Calculated properties

B3LYP run on cubic Ge5C3 [P-43m], +2% [001] uniaxial strain finished: calculated band gap = 0.5 eV
r²SCAN run on rhombohedral ScZnInO4 [R3m], +1.5% biaxial strain parallel to (11-20) finished: hole effective mass (harmonic mean over directions) = 1.825 mₑ, strain energy = 3.568 meV atom⁻¹, average of the two in-plane principal stresses (tension taken as positive) = 3.232 GPa
PET-OMat-S (machine-learned potential) run on Sr6N2PSb [P4/mmm], on the lattice of Ca6N2PSb (remark: without LO-TO splitting) finished: highest-frequency Γ mode without LO–TO splitting = 518 cm-1
BLYP run on simple cubic Bi [Pm-3m] finished: density of states within about 0.2 eV of the Fermi energy = 0.643 states/eV per atom